| compound | space group | case | functional | remark | surface energy [J/m²] | experimental value |
|---|---|---|---|---|---|---|
| Mn$_{2}$CdSi(110) | #123 | thickness t = 5.8 Å | PBEsol | - | 1.60 | - |
| lithium vanadium oxyfluoride (Li$_{2}$VO$_{2}$F) | #12 | (100) face, thickness t = 8.8 Å | PBEsol | - | 2.00 | - |
| ordered ZnS$_{0.75}$Se$_{0.25}$(11$\bar{2}$0) | #156 | thickness t = 3.8 Å | r²SCAN | - | 0.38 | - |
| Cd$_{2}$ZnSSe$_{2}$(010) | #8 | thickness t = 8.4 Å | RPBE | doubtful: it includes the strain energy of another functional's geometry | 0.19 | - |
| ordered W$_{0.5}$Mo$_{0.5}$Si$_{2}$(010) | #65 | thickness t = 3.9 Å | PBE | - | 2.32 | - |
| ordered In$_{0.5}$Ga$_{0.5}$AlS$_{3}$(010) | #8 | thickness t = 3.7 Å | PET-OMat-S+D3(BJ) (machine-learned potential) | - | 0.58 | - |
| ZrO2 | Pca21 | (100) surface, 10.5 Å film | PBEsol | - | 1.41 | ZrO2 (monoclinic, P21/c): mean surface energy = 3.4 J/m² (surface enthalpy, anhydrous surface, averaged over facets, calorimetry on nanoparticles) |
| potassium fluoride (KF) | #225 | (001) face, thickness t = 10.6 Å | PBE | doubtful: it includes the strain energy of another functional's geometry | 0.15 | - |
| InGaO3 | R-3 | (0001) surface, 9.5 Å film | PBE | - | 1.00 | - |
| aluminum nitride (AlN) | #216 | (110) face, thickness t = 4.6 Å | PET-OMat-S (machine-learned potential) | - | 2.35 | - |
| YInAl$_{2}$N$_{4}$(11$\bar{2}$0) | #160 | thickness t = 7.8 Å | PBE | doubtful: it includes the strain energy of another functional's geometry | 1.62 | - |
| ZrMoP$_{2}$(11$\bar{2}$0) | #187 | thickness t = 9.9 Å | PBEsol | - | 2.32 | - |
| Ti$_{4}$CN(100) | #12 | thickness t = 8.9 Å | LDA | doubtful: it includes the strain energy of another functional's geometry | 2.46 | - |
| Ge3SSeTe | P3m1, no. 156 | (11-20) surface, slab thickness = 4.0 Å | PBEsol | doubtful: the cells may differ in a second way, such as a distortion that only some of them made, so their differences needn't come from the stated change | 0.25 | - |
| NbCoSn half-Heusler(110) | - | thickness t = 6.2 Å | PET-OMat-S (machine-learned potential) | - | 1.92 | - |
| TaNb2C3 | P-3m1 | (10-10) surface, 10.9 Å film | r2SCAN+rVV10 | doubtful: it includes the strain energy of another functional's geometry | 3.61 | - |
| WMoGeSi3 | Amm2 | (010) surface, 9.2 Å film | PBEsol | doubtful: it includes the strain energy of another functional's geometry | 2.34 | - |
| Ni$_{2}$AgSn(110) | #225 | thickness t = 4.3 Å | PET-MAD-S 1.6 (machine-learned potential) | - | 1.15 | - |
| lithium aluminum hydride (LiAlH$_{4}$) | #215 | (110) face, thickness t = 5.7 Å | PBEsol | - | 0.12 | - |
| TeO2 | P212121 | (010) surface, 4.9 Å film | MACE-MPA-0 (machine-learned potential) | - | 0.35 | - |
| magnesium sulfide (MgS) | #186 | (10$\bar{1}$0) face, thickness t = 6.9 Å | PET-OMat-S (machine-learned potential) | - | 0.58 | - |
| wurtzite InP | P63mc | (10-10) surface, 14.3 Å film | LDA | - | 0.70 | InP (F-43m): surface energy = 0.86 J/m² (single crystal, (110) face, indentation bend fracture) |
| TiMo3N2 | Imm2 | (010) surface, 6.3 Å film | MACE-MPA-0 (machine-learned potential) | - | 2.04 | - |
| rhodium monoboride (RhB) | #194 | (10$\bar{1}$0) face, thickness t = 8.7 Å | PBE | doubtful: it includes the strain energy of another functional's geometry | 2.36 | - |
| ferroelectric lithium niobate(11$\bar{2}$0) | - | thickness t = 10.3 Å | PBE | doubtful: it includes the strain energy of another functional's geometry | 0.93 | - |
| C54 titanium digermanide(100) | #70 | thickness t = 5.0 Å | LDA | doubtful: it includes the strain energy of another functional's geometry | 1.70 | - |
| antifluorite lithium oxide(110) | - | thickness t = 11.5 Å | PBE+D3(BJ) | - | 1.63 | - |
| titanium dioxide(B) | #12 | (001) face, thickness t = 12.5 Å | MACE-MPA-0 (machine-learned potential) | - | 0.35 | TiO2 (rutile, P42/mnm): mean surface energy = 2.2 J/m² (anhydrous surface) |
| NbSn$_{2}$(010) | #70 | thickness t = 5.0 Å | r2SCAN+rVV10 | doubtful: it includes the strain energy of another functional's geometry | 1.25 | - |
| ordered ReSi$_{0.5}$Ge$_{0.5}$(100) | #4 | thickness t = 4.9 Å | PBE | - | 1.55 | - |
| BaZn2Ga2 | P4/nmm | (100) surface, 6.8 Å film | PBE | - | 0.72 | - |
| TiTaSi4 | Amm2 | (010) surface, 7.1 Å film | r2SCAN+SOC | doubtful: it includes the strain energy of another functional's geometry | 1.87 | - |